First-principles data

3-atom Al cluster on the bare InP(110) surface, most stable structure located, not reacted with the substrate by r2SCAN+rVV10 (remark: this method missed its lab check; may include a change of the surface itself; the intact adatom is only metastable; the flat form isn't level) → binding energy per atom against isolated adatoms (positive if bound) 0.29 eV, energy to detach one atom as an isolated adatom 0.64 eV
(100) face of bare copper, ordered monolayer of the carboxylic acid C12H22O2 (R-COOH → RCOO* + ½ H2, R = undec-10-enyl) by r2SCAN+rVV10 on rev-vdW-DF2 geometries (remark: this kind of calculation missed its lab check) → packing density with the lowest energy per molecule (out of 3.94, 4.51 and 5.26) 5.26 molecules/nm²
AlN, titanium-lithium pair (Ti_Al–Li_Al), charge +1, spin 1, about C1 symmetry, nucleus: Al with 4 N at 1.87 to 1.89 Å, 4.61 Å from the atom with the most spin by DD-PBE0 on HSE06 geometries (remark: the ground state is unsure) → quadrupole coupling eQVzz/h of ²⁷Al -3.82 MHz, net spin on the atom (in its Voronoi cell) -0.001 electrons
non-crystalline In-Zn oxide of metal composition In:Zn = 1:2, O atom (neighbours Zn at 2.01 Å (which has 4 O), Zn at 2.01 Å (4 O), Zn at 2.04 Å (4 O), In at 2.21 Å (6 O)), defect-free, melt-quenched sample 7, broadened by 1 eV, energy scale aligned to the experimental peak of ZnO by LAK with a full core hole on r2SCAN geometries (remark: not checked against measurements; a learned potential made the glass) → peak cross-section of the O K-edge absorption (the only peak) 1.21 Mb
monoclinic HfO₂, aluminum-aluminum pair (Al_Hf–Al_Hf), spin magnetic moments of 1 and 0 μB in charge states +1 and 0, respectively by HISS (remark: the same atoms are lower as another defect) → mass-weighted displacement ΔQ between the charge states (+1/0) 3.66 amu^½ Å, largest displacement of an atom between the charge states (+1/0) 0.14 Å
MgZnSe2 (space group P-4m2), interstitial Co, an ordered alloy by DD-RSH-CAM (remark: a lower state may be missing; a further charge may be stable; this method missed its lab check) → highest stable charge 2 e, lowest stable charge 0.00 e
Br/Pd(111) with 15.3 Br atoms nm⁻² adsorbed on the originally clean surface, reaction 1/2 Br2(g) → Br(surface), 0.79 nm² surface cell by r2SCAN+rVV10 (remark: this method missed its lab check; a rebuilt layer, which a real surface needn't reach; its electronic state is in doubt; r2SCAN+rVV10's magnetism here may be an artefact) → mean reaction energy (from zero up to this coverage) -1.15 eV, mean reaction energy (from 11.5 per nm² up to this coverage) -0.57 eV
the gas-phase dissociative ionization e⁻ + Se(SMe)2 → Se(SMe) + SMe⁺ (rearranged) + 2 e⁻ by r2SCAN-D4//ωB97X-D3(BJ) (remark: not checked against measurements) → thermochemical threshold energy at 0 K 10.00 eV
molybdenum substituted for nickel at the Σ11 (113)[1-10] symmetrical tilt grain boundary in fluorite-structured NiSi₂, 1 solute atom per 0.72 nm² by r2SCAN meta-GGA (remark: not checked against measurements; the cut leaves faces that lie above the crystal's plain ones) → Rice-Wang change in the work of separation per solute atom (negative if embrittling) (solute left where the cleavage finds it) 0.93 eV, change in the work of separation per area (solute left where the cleavage finds it) 0.21 J/m², free-surface segregation energy from a substitutional site in bulk NiSi2 (negative if bound) (solute left where the cleavage finds it) 0.22 eV
HfO₂ in the tetragonal P42/nmc structure with Gd replacing 6.25% of the cations, charge-balanced by vacancies on 1.56% of the O sites, epitaxially strained to the (001) plane of the polar phase at -1% biaxial strain, in its own lowest-energy orientation, single Hf₃₀Gd₂O₆₃ SQS by DFT (PBEsol) (remark: not checked against measurements; the tetragonal cell is distorted, and is tetragonal only on average) → middle edge of the pseudocubic cell 5.111 Å
the aqueous cleavage of the Si-P bond of SiH2(OH)-PH2 (a cluster model of phosphorus-doped silicon) by water (helped by H3PO4), 3 further explicit waters, etchant at 1 mol/L, associative path by PBE0-D3(BJ)/SMD//B3LYP-D4 (remark: this method missed its lab check; the change with temperature is unreliable) → log10 of the Eyring rate per bond in s⁻¹ (80 °C, 1 mol/L of etchant) 0.8, log10 of the Eyring rate per bond in s⁻¹ (160 °C, 1 mol/L of etchant) 1.5
TiAl (space group P4/mmm), L10 structure, under a constant hydrostatic tension of 2 GPa, in tension along [001], other stresses relaxed, stress and strain counted from the hydrostatic state by r2SCAN meta-GGA (remark: past the first instability in r2SCAN) → stiffness of the softest long-wavelength acoustic wave (at 5% tensile strain) 21.3 GPa, stiffness of the softest long-wavelength acoustic wave (at 7.5% tensile strain) 14.0 GPa, stiffness of the softest long-wavelength acoustic wave (at 12.5% tensile strain) 6.6 GPa, stiffness of the softest long-wavelength acoustic wave (at 20% tensile strain) -1.7 GPa, stiffness of the softest long-wavelength acoustic wave (at 30% tensile strain) -15.9 GPa
the reaction SiCl2I2* → SiClI2* + Cl* on Si-terminated Mo5Si3(110) by harmonic transition-state theory on optB88-vdW//rev-vdW-DF2 (remark: the same calculation in rev-vdW-DF2 missed its lab check on barriers; DFT didn't follow the whole path) → log10 of the forward rate constant in s⁻¹ (200 °C) 12.4, log10 of the forward rate constant in s⁻¹ (300 °C) 12.4, log10 of the forward rate constant in s⁻¹ (400 °C) 12.4, log10 of the backward rate constant in s⁻¹ (300 °C, per site at unit coverages) -2.2, log10 of the reaction probability per collision from the gas (300 °C) 0.0
HCOOH(ads) → CHOH(ads) + O(ads) on Ru(0001) with 0.6 nm⁻² of preadsorbed para-cymene, 1.59 nm² cell, cymene: p-cymene by harmonic transition-state theory on optB88-vdW//rev-vdW-DF2 (remark: the same calculation in rev-vdW-DF2 missed its lab check on clean surfaces' barriers; any barrier to entering the layer is left out) → log10 of the reaction probability per collision from the gas (300 °C, if the layer doesn't block it) -2.1
amorphous phase of In-Ga-Zn-O with 2:1:3 cation stoichiometry, O atom (neighbours Zn at 1.95 Å (which has 2 O), Zn at 2.06 Å (4 O), In at 2.23 Å (6 O), In at 2.28 Å (6 O); 3.77 Å from the defect) at an O vacancy holding one H (charge 0; as H on metal; the missing O was bonded to 1 In and 2 Zn; nearest metals Zn at 1.9 Å, In at 2.2 Å, Zn at 2.2 Å, In at 2.8 Å and Zn at 3.1 Å) by r2SCAN meta-GGA (remark: not checked against measurements; a learned potential made the glass; it may ionize in a larger cell; this form is never the stable one in HSE06) → isotropic ¹⁷O hyperfine coupling -66.6 MHz, principal ¹⁷O hyperfine value (smallest in size) -57.2 MHz, principal ¹⁷O hyperfine value (middle in size) -57.4 MHz, principal ¹⁷O hyperfine value (largest in size) -85.3 MHz
attack of HCl(aq) that breaks the Si–N bond of Si(NH₂)₂F-NHSiH₃ (a cluster representing silicon nitride), with 3 extra water molecules treated explicitly, 1 mol L⁻¹ preassembled etchant, via an associative pathway by LC-ωPBE-D3(BJ)/SMD//B3LYP-D4 (remark: this method missed its lab check; probably overstates the barrier, as another protonated group would leave first; another of the molecules may react from a side branch more easily; ωB97M-V's Si-N barriers are far below those from measured etch rates) → Gibbs energy barrier at 25 °C (largest rise from the reactants or any minimum reached first) 76.8 kJ/mol, log10 of the Eyring rate per bond in s⁻¹ (25 °C, 1 mol/L of preassociated etchant) -0.7